DFT results

The (110) surface of RhCu5 in P4/mmm (11.0 Å film) was studied in PET-MAD-S 1.6 (machine-learned potential), where its surface energy equals 1.83 J/m².
Within r²SCAN+rVV10, Cu1 Pd2 Pt1 (010) in Cmcm, orthorhombic (thickness t = 7.7 Å) (remark: doubtful) is found to have a density of states within about 0.2 eV of the Fermi level of 1.338 states/eV per atom.
Within r2SCAN, BeCu2Cl4 in I-42m is found to have an electron effective mass of 0.38 electron masses.
Re2WNi12 in I4/m was studied in optB86b-vdW (remark: doubtful: it includes the strain energy of another functional's geometry), where its formation energy equals -0.08 eV per atom.
Experiment gives Fe0.5Ni0.5 (alloy, Fm-3m) an ordered moment of 2.54 μB (single crystal, for Fe, 300 K, disordered, neutron scattering). L10 NiFe in P4/mmm was studied in SOGGA, where its density of states within about 0.4 eV of the Fermi level equals 0.815 states/eV per atom, its spin polarisation near the Fermi level equals -38.44 % and its largest spin moment on one atom equals 2.633 μB.
As1 Ba1 Pt2 (110) in I4̄2d, tetragonal (thickness t = 5.5 Å) was studied in PBEsol, where its surface energy equals 0.94 J/m².
Rb incorporated on the Ba sublattice in cubic perovskite BaNbO₃ (1 of 8 replaced) was studied in r²SCAN+D3(BJ)-ATM+SOC (remark: doubtful: it includes the strain energy of another functional's geometry), where its substitution energy equals 1.30 eV.
Within HSEsol, Ag1 Cu1 Sc1 Y1 (110) in P4mm, tetragonal (thickness t = 7.2 Å) (remark: doubtful: it includes the strain energy of another functional's geometry) is found to have a surface energy of 1.26 J/m².